{"formula": "TiTa2Ru5Al2", "sg": "No. 123", "case": "Fe at the Ru position (Fe_Ru) (next to 8 Al), 20% Fe doping", "xc": "WC", "density of states within about 0.4 eV of the Fermi level [states/eV per atom]": 0.573}
{"formula": "Ti9VSi6", "sg": "P312", "case": "neutral Ti vacancy (site 1 of 4), 32-atom cell", "xc": "hybrid DFT (HSE06)", "density of states within about 0.4 eV of the Fermi level [states/eV per atom]": 0.382, "spin polarisation near the Fermi level [%]": 0.96, "net spin moment of the cell [μB]": 2.754, "largest spin moment on one atom [μB]": 1.104}